Calculated properties

Calculations on wurtzite Al0.67Sc0.33N with Si on 18.8% of the cation sites and compensating vacancies on 6.25% of the cation sites (stress-free, one quasi-random Al20Sc16Si9N48 cell, single domain) with r2SCAN+rVV10 (remark: not checked against measurements) yield a piezoelectric coefficient e$_{33}$ of 2.58 C/m², a piezoelectric coefficient e$_{31}$ of -0.67 C/m², a piezoelectric coefficient e$_{15}$ of -0.19 C/m² and a clamped-film piezoelectric coefficient e$_{31}$,f of -2.24 C/m².

Calculations on single Au atom on freestanding GaSe monolayer with one Se vacancy in the top Se layer with RPBE on r2SCAN+rVV10 geometries (remark: the same calculation in r2SCAN+rVV10 missed its lab check) yield an adsorption energy at the most stable site, relative to the isolated atom (positive = bound) of 2.16 eV and a relative energy of the deepest site (zero: adatom on pristine sheet) of -1.91 eV.